1. Pt2Ge(10-10) [P-62m] on Ru(0001) [P63/mmc]: r²SCAN+rVV10 work of separation 3.93 J/m², shortest distance across 2.44 Å, contact potential -0.0162 eV